Zr2CN in #123, on the lattice of Ti2CN by DFT (r2SCAN) => density of states within about 0.2 eV of the Fermi energy 0.202 states/eV per atom, mean magnitude of the group velocity on the Fermi surface 9.209 10⁵ m/s